Simulation summary

| crystal | case | method | remark | result |
|---|---|---|---|---|
| H-terminated Si(100)-(2×1) (one H per dimer atom) | Cl atom (bonded to Nb; Cl-Nb 2.26 Å) of intact adsorbed NbCl5, surface concentration Γ = 0.85 nm⁻² | r2SCAN ΔSCF on r2SCAN+rVV10 geometries | not checked against measurements; less sure, as electrons probably drifted into a level that the hole pulls down | Cl 2p3/2 CLS relative to gas-phase NbCl5 (Cl bonded to Nb, averaged over 5 atoms) -1.42 eV; chlorine 2p3/2 shift, final-state (screening) part, relative to Cl bonded to Nb in gaseous NbCl5, averaged over 5 such atoms -1.40 eV |
| (101) facet of SiO2 in the α-cristobalite phase capped with 4.9 NH2 per nm² | Cl atom (in AlCl2; bonded to Al; one of 2 alike) of the adsorbed product of the step N-H* + AlCl3 → N-AlCl2* + HCl, surface concentration Γ = 0.61 nm⁻² | PBEsol ΔSCF on r2SCAN+rVV10 geometries | not checked against measurements; one of several forms of this termination; the surface is metastable, as it has a lower form; the product may have lower forms | Cl 2p3/2 BE shift (reference: Cl attached to Al in AlCl3 vapor) -3.05 eV |
| clean Ir(111) surface | Cl atom (in Cl3Ti; bonded to Ti, and to Ir of the surface; one of 2 alike) of the adsorbed product of the step TiCl4 → TiCl3* + Cl*, surface concentration Γ = 0.98 nm⁻² | RPBE ΔSCF on r2SCAN+rVV10 geometries | not checked against measurements; the product may have lower forms | Cl 2p3/2 binding energy shift relative to Cl bonded to Ti in gas-phase TiCl4 (work function of the adsorbate-free surface added) -1.94 eV |
| monoclinic HfO2(-111) hydroxylated to 2.3 bridged and 2.3 terminal OH groups/nm² | Cl atom (bonded to Sn, and to Hf of the surface; Cl-Sn 2.57 Å, Cl-surface Hf 2.64 Å) of intact adsorbed SnCl4, surface concentration Γ = 0.76 nm⁻² | PBEsol ΔSCF on r2SCAN+rVV10 geometries | not checked against measurements; a bond of the surface opens | Cl 2p3/2 BE shift (reference: Cl attached to Sn in SnCl4 vapor) -2.23 eV |
| clean (010)-oriented NiSi surface (Pnma convention, b shorter than a and c) | Cl atom (bonded to Ta, and to Si of the surface) of intact adsorbed TaCl5, surface concentration Γ = 0.89 nm⁻² | r2SCAN ΔSCF on r2SCAN+rVV10 geometries | not checked against measurements; the thin slab distorts; the surface is metastable, as it has a lower form; at best metastable, as a reacted form is lower | ΔE_B(Cl 2p3/2) + Φ(adsorbate-free surface), relative to the average over 5 Cl bonded to Ta in gaseous TaCl5 -1.84 eV; initial-state part of the Cl 2p3/2 shift (relative to Cl bonded to Ta in gaseous TaCl5, a mean over 5 such atoms, after adding the adsorbate-free surface's work function) 0.37 eV; final-state (screening) part of the Cl 2p3/2 shift (relative to Cl bonded to Ta in gaseous TaCl5, a mean over 5 such atoms, after adding the adsorbate-free surface's work function) -2.21 eV |
| hydroxylated (111)-oriented MgO slab with 13.1 bridged OH groups per nm² | Cl atom (bonded to Si; accepting 2 H bonds from O; Cl-Si 2.39 Å) of intact adsorbed SiH2Cl2, surface concentration Γ = 1.09 nm⁻² | HSE06 ΔSCF on r2SCAN+rVV10 geometries | not checked against measurements; at best metastable, as a reacted form is lower; a bond of the surface opens | Cl 2p3/2 BE shift (reference: Cl attached to Si in SiH2Cl2 vapor) -5.48 eV |
| hydroxyl-terminated wurtzite ZnO(0001) with bridging OH at a surface density of 5.6 nm⁻² | Cl atom (in Cl4Ta; bonded to Ta, and to Zn of the surface) of reacted TaCl5 (split into Cl4Ta (on O and Zn) and Cl (on Zn)), surface concentration Γ = 0.92 nm⁻² | PBEsol ΔSCF on r2SCAN+rVV10 geometries | not checked against measurements; the slab has an unscreened polarization field; other products may be lower | Cl 2p3/2 CLS relative to gas-phase TaCl5 (Cl bonded to Ta, averaged over 5 atoms) -4.14 eV |
| AlN(0001), with three F for every four top Al atoms | Cl atom (bonded to Si, and to Al of the surface; Cl-Si 2.09 Å, Cl-surface Al 2.38 Å) of intact adsorbed SiCl4, coverage 1.00 per nm² | r2SCAN ΔSCF on r2SCAN+rVV10 geometries | not checked against measurements; the slab has an unscreened polarization field; at best metastable, as a reacted form is lower; a bond of the surface opens | Cl 2p3/2 BE shift (reference: Cl attached to Si in SiCl4 vapor) 0.34 eV; Cl 2p3/2 CLS in the initial-state approximation, relative to Cl bonded to Si in isolated SiCl4 molecules 1.93 eV; screening contribution to the Cl 2p3/2 binding energy shift with respect to Cl bound to Si in gaseous SiCl4 -1.59 eV |